| compound | case | theory | remark | result |
|---|---|---|---|---|
| Mg and Si co-doped wurtzite GaN (16.7% and 16.7% of cation sites, respectively) | zero external stress, random alloy modelled by one Ga32Mg8Si8N48 SQS, no domain walls | r2SCAN | not checked against measurements | e33 piezoelectric coefficient 0.85 C m⁻²; e31 piezoelectric coefficient -0.42 C m⁻²; e15 piezoelectric coefficient -0.28 C m⁻²; piezoelectric modulus e31,f of a laterally clamped film -0.65 C m⁻² |
| clean hexagonal La2O3(0001) | N atom (in C6H18HfN3; bonded to 2 C and Hf, and to La of the surface) of the adsorbed product of the step Hf(NMe2)4 → Hf(NMe2)3* + NMe2*, coverage 0.83 × 10¹⁴ cm⁻² | r²SCAN ΔSCF on r²SCAN+rVV10 geometries | not checked against measurements; the product may have lower forms; a little less sure, as it converged slowly | N 1s XPS chemical shift vs. N bonded to 2 C and one Hf in gaseous tetrakis(dimethylamido)hafnium -0.88 eV; final-state contribution to the N 1s binding energy shift relative to N bonded to 2 C and Hf in gas-phase Hf(NMe2)4 -0.98 eV |